DFT results

A surface Hf atom (bonded to 4 O and 2 F, and to Br of the adsorbate; 0.9 Å below the adsorbate-free surface's top heavy atom) beside reacted HBr (split into Br (on Hf) and H (on O)) on fluorine-terminated m-HfO2(001) with a bridging F density of 7.6 nm⁻² (at a coverage of 0.95/nm²) was studied in r2SCAN+rVV10 (remark: one of several forms of this termination; the surface is metastable, as it has a lower form; other products may be lower), where its d_min(Hf–O) equals 2.03 Å, its d_max(Hf–O) equals 2.29 Å, its d_min(Hf–F) equals 2.08 Å, its d_max(Hf–F) equals 2.10 Å and its substrate–adsorbate bond distance d(Hf–Br) equals 2.62 Å.